Computed values

## β-Si3N4(0001) with 6.0 NH2 and 6.0 NH per nm², reaction N-H* + N-B(NH2)2* → (N)2B(NH2)* + NH3 (condensation; following N-H* + BCl3 → N-BCl2* + HCl and then N-BCl2* + NH3 → N-BCl(NH2)* + HCl and then N-BCl(NH2)* + NH3 → N-B(NH2)2* + HCl; the grafted B is bonded to one NH of the surface), 1.50 nm² cell
r²SCAN+rVV10 results
remark: the saddle covers only part of the step
change in outward dipole moment per cell from the initial surface to the transition state: 0.26 e Å

## Si(100)(2×1) with two Br atoms per dimer (one on each Si), etch step (*Si)2(*SiBr)SiBr + H2O(g) + H2O(g) → (*Si)2(*SiBr)Si(OH) + HBr(g) + H2O(g) (H2O replacing Br, with a second H2O as the proton's relay), 1.18 nm² surface cell
r²SCAN+rVV10 results
change in supercell dipole along the outward surface normal, from the pre-reaction surface to the post-reaction surface free of gaseous products: 0.00 e Å

## α-cristobalite SiO2(101) with 4.9 single silanols per nm², reaction O-GaMe2* + N2O → O-GaMe(OMe)* + N2 (oxidant's insertion; following O-H* + GaMe3 → O-GaMe2* + CH4; the grafted Ga is bonded to one O and one OH of the surface), 1.63 nm² cell
r²SCAN+rVV10 results
Δμ⊥ per cell after the step vs. the surface before it (positive outward, any gas product removed): 0.15 e Å

## H/Ge(111) at a coverage of one H on every top-layer Ge atom, etch step H(g) → H (on the site's neighbour Ge), with the surface's Ge-Ge parted (the first reaction of H• near the Ge-Ge back bond of (*Ge)3GeH), 1.25 nm² surface cell
r²SCAN+rVV10 results
outward supercell dipole with surface-bound products minus that of the starting surface: -0.10 e Å

## Si0.5Ge0.5(100)-p(2×2) buckled-dimer surface, no adsorbates, etch step (*Ge)(*GeCl)(*Si)SiCl → the surface without it + SiCl2(g) (SiCl2 leaving, with its neighbour's Cl; once the site has reacted with 1 Cl2), 1.22 nm² surface cell
r²SCAN+rVV10 results
remark: for the first to leave a perfect terrace; one random arrangement of the alloy
change in supercell dipole along the outward surface normal, from the pre-reaction surface to the post-reaction surface free of gaseous products: 0.30 e Å

## clean P-terminated Si(001) (2×1), neutral In atom on Si's site, 2.36 nm² supercell
r²SCAN+rVV10 results
change in the cell's outward dipole (with In in the second atomic layer, from the slab with In in the ninth atomic layer): -0.07 e Å
change in the cell's outward dipole (with In in the third atomic layer (between the dimer rows), from the slab with In in the ninth atomic layer): -0.02 e Å
change in the cell's outward dipole (with In in the fourth atomic layer (between the dimer rows), from the slab with In in the ninth atomic layer): 0.07 e Å
change in the cell's outward dipole (with In in the fourth atomic layer (under a dimer row), from the slab with In in the ninth atomic layer): -0.03 e Å
change in the cell's outward dipole (with In in the sixth atomic layer, from the slab with In in the ninth atomic layer): -0.06 e Å

## clean AlN(0001)-2×2 with Al adatoms, reaction NH2N(CH3)2(g) → NH2* + N(CH3)2* (dissociative adsorption; NH2 goes to the Al rest atom and N(CH3)2 to the Al adatom) at an adatom and the nearest rest atom (bare Al and bare Al), 1.00 nm² cell
r²SCAN+rVV10 results
change in outward dipole moment per cell from the initial surface to the transition state: 0.55 e Å
change in the supercell dipole normal to the surface (positive outward), products adsorbed vs. before the step: -0.15 e Å

## H-covered Si(001)-2×1, strained by −1.5% in its plane, neutral In atom on Si's site, 2.29 nm² cell
r²SCAN+rVV10 results
change in the cell's outward dipole (with In in the sixth atomic layer, from the slab with In in the ninth atomic layer): -0.09 e Å
change in the cell's outward dipole (with In in the top atomic layer, without that site's H, from the slab with In in the ninth atomic layer): 0.13 e Å